Formula; Space group; System; Theory; Remark; Result
ScAgGa; P-6m2; +0.75% uniaxial strain along [1-100]; rSCAN; -; "density of electronic states g(E) within roughly 0.2 eV on either side of the Fermi level 0.686 states/eV per atom; average electron speed at the Fermi level 4.381 10⁵ m/s; total energy per atom referenced to zero strain 0.529 meV per atom; applied uniaxial stress (σ > 0 for tension) 1.250 GPa"
Mo₂Co₃Ag; P-6m2; -; PBEsol; without LO-TO splitting; highest phonon wavenumber at q = 0 (without LO–TO splitting) 275 cm^-1
WAl; P4/nmm; -; TPSS; -; cell volume per atom 15.3 Å³ per atom
AlGa₂P₂Sb; Cm; +2% biaxial strain in (100), no Poisson relaxation; HSE06; -; calculated minimum vertical band gap 1.589 eV
K₃TeO₃F₃; R3; -; SevenNet-l3i5 (machine-learned potential); -; bulk modulus 30 GPa
SnMo3Se8; R-3; -; MACE-MPA-0 (machine-learned potential); -; "arithmetic mean of the Voigt and Reuss shear moduli 44.72 GPa; polycrystalline Young's modulus (Hill) 113.5 GPa; elastic constant C11 132.1 GPa; elastic constant C12 49.59 GPa; elastic constant C13 57.69 GPa; elastic constant C33 147.4 GPa"
NbPt₂; Immm; uniaxially strained by +1% along [010]; PBEsol; -; min. optical phonon freq. at Γ (imag. as negative) 104.9 cm^-1
MgZnPb₂As₄; I-4; uniaxially strained by +2.4% along [100]; PET-OMat-S (machine-learned potential); -; "total energy per atom referenced to zero strain 1.690 meV per atom; applied uniaxial stress (σ > 0 for tension) 0.782 GPa"
Sc₂SeI₄; I4/mmm; using the Tl₂SeI₄ cell parameters; LDA; -; density of electronic states g(E) within roughly 0.2 eV on either side of the Fermi level 2.852 states/eV per atom
ZrPtGa; P6₃/mmc; -; PBEsol; without LO-TO splitting; highest phonon wavenumber at q = 0 (without LO–TO splitting) 258 cm^-1
BaTiNb2O8; P-3m1; -1.5% uniaxial strain along [11-20]; rev-vdW-DF2; -; cell volume per atom 17.3 Å³ per atom
In₃Y₂SbTe₆; Cm; -; PBEsol; -; ΔHf -0.66 eV/atom
SnSTe; I2₁2₁2₁; uniaxially strained by -2% along [100]; SevenNet-l3i5+D3(BJ) (machine-learned potential); doubtful: it relaxed to a cell whose proportions differ from the given one's by over 8%; cell volume per atom 32.7 Å³ per atom
Co2AuCu; P4/mmm; -; PBEsol; -; "elastic constant C12 179.9 GPa; elastic constant C13 160.7 GPa; elastic constant C33 250.3 GPa; elastic constant C44 112.3 GPa; maximum local spin moment 1.734 μ_B; Poisson's ratio (Hill) 0.335"
tetragonal KN3; I4/mcm; -2% uniaxial strain along [100]; GW (G0W0@HSE06); -; calculated energy band gap 7.57 eV
Sr₂AgAl; Fm-3m; -; LDA; -; bulk modulus 37 GPa
IrRhAl₄; C2/m; -; MACE-MPA-0 (machine-learned potential); -; "arithmetic mean of the Voigt and Reuss shear moduli 82.42 GPa; polycrystalline Young's modulus (Hill) 213.8 GPa; Poisson's ratio (Hill) 0.297; polycrystalline longitudinal sound velocity 6.029 km s⁻¹; shear sound speed (polycrystalline) 3.240 km s⁻¹; θD from the mean sound velocity 444.7 K"
AuCoPd₂As₂; P-4m2; -; r²SCAN; -; cell volume per atom 15.9 Å³ per atom
In2B2N2SbAs; Cm; -; optB88-vdW; -; density of electronic states g(E) within roughly 0.2 eV on either side of the Fermi level 0.109 states/eV per atom
L12 PtAu₃; -; -; LDA; -; cell volume per atom 16.2 Å³ per atom
FrCoF₆; R-3; -; r²SCAN; doubtful: two programs disagree under PBEsol; "cell length a 7.699 Å; unit-cell parameter c 7.929 Å"
Zr₄FeNi; P4/mmm; -; HSE06; "doubtful; without LO-TO splitting"; highest phonon wavenumber at q = 0 (without LO–TO splitting) 216 cm^-1
laitakarite (Bi₄Se₃); -; +3% biaxial strain in (0001), no Poisson relaxation; SevenNet-0+D3(BJ) (machine-learned potential); -; "total energy per atom referenced to zero strain 14.87 meV per atom; avg. in-plane stress (+ = tension) 2.452 GPa"
ordered Mg₀.₇₅Hg₀.₂₅Se; Cmmm; -; PBEsol; -; min. optical phonon freq. at Γ (imag. as negative) -35.43 cm^-1
Cu₂SnCl₆; R3; +3% (0001) biaxial strain; r2SCAN+D3(BJ); -; "total energy per atom referenced to zero strain 7.829 meV per atom; avg. in-plane stress (+ = tension) 1.730 GPa"
HfRu₂B₂; I4/mmm; at p = 8 GPa; r2SCAN+SOC; -; cell volume per atom 11.7 Å³ per atom
KAgSnCl₆; P312; -; HSE06; -; calculated minimum vertical band gap 3.416 eV
BaCu2P4; I4/mmm; -; rMS-RPBEl; -; density of electronic states g(E) within roughly 0.2 eV on either side of the Fermi level 0.323 states/eV per atom
SiTiN₂O; I4mm; -; SevenNet-0 (machine-learned potential); -; cell volume per atom 12.7 Å³ per atom
In₃AlP₂Sb₂; Cm; -; PET-OMAD-S (machine-learned potential); -; min. optical phonon freq. at Γ (imag. as negative) 34.59 cm^-1
CdSbP; C2; uniaxially strained by +1.5% along [100]; B3LYP; -; cell volume per atom 29.1 Å³ per atom
Pt₂B; Pnnm; -; PET-OMAD-S (machine-learned potential); -; min. optical phonon freq. at Γ (imag. as negative) 64.45 cm^-1